Computed values

film of C2/c Ta6S(10-1) on Pca21 HfO2(100); r2SCAN+rVV10 (remark: this method failed a lab check: work of separation); work of separation: 2.26 J m⁻²
film of P21/c MoO2(010) on P63/mmc MoTe2(0001); r2SCAN+rVV10 (remark: this method failed a lab check: work of separation); work of separation: 0.29 J m⁻²
TiAl(101) on top of Ti-terminated 211 MAX-structured Ti2GaC(0001); r2SCAN+rVV10; work of separation: 4.10 J m⁻²; work of adhesion W_ad (at most 2γ_metal): 4.09 J m⁻²; θ_c: 0 °; separation between the metal and substrate slabs: 2.46 angstrom
film of I-42d AgGaS2(110) on Fm-3m Na2S(111); r2SCAN+rVV10; work of separation: 0.40 J m⁻²; shortest nearest-neighbor distance across the interface: 2.29 angstrom; dipole potential step across the interface: 1.98 eV
I4/mmm Sr4As2O(001) on F-43m ZnSe(110); r2SCAN+rVV10; work of separation: 0.70 J m⁻²; shortest nearest-neighbor distance across the interface: 2.28 angstrom; dipole potential step across the interface: -1.24 eV
film of R3m MoS2(0001) on R-3m LaCuO2(01-12); r2SCAN+rVV10; work of separation: 0.43 J m⁻²; shortest nearest-neighbor distance across the interface: 2.89 angstrom; dipole potential step across the interface: 0.43 eV
film of Fm-3m YB12(100) on P4/nmm SrTiN2(001); r2SCAN+rVV10 (remark: this method failed a lab check: work of separation); work of separation: 2.35 J m⁻²
Cmcm VB(010) on P4/nmm SnO(001); r2SCAN+rVV10 (remark: this method failed a lab check: work of separation); work of separation: 1.63 J m⁻²